First-principles data

Q: What does r²SCAN+U give for Zn4CoO5 (zinc cobalt oxide) [P3m1]?
A: The distance to the next valence band of its spin is 0.00 eV.

Task: estimate the r²SCAN result for the Mg-In-Ga compound Mg2InGa8 [P4/mmm].
Answer: resistivity times mean free path along worst axis 12.0 ×10⁻¹⁶ Ω m²